DFT results

| Formula | Symmetry | Functional | Remark | Volume per atom [Å^3/atom] |
|---|---|---|---|---|
| rhenium iron boride Re₂FeB₂ | P4/mbm, No. 127 | SevenNet-0 (machine-learned potential) | doubtful: it relaxed to a cell whose proportions differ from the given one's by over 8% | 10.0 |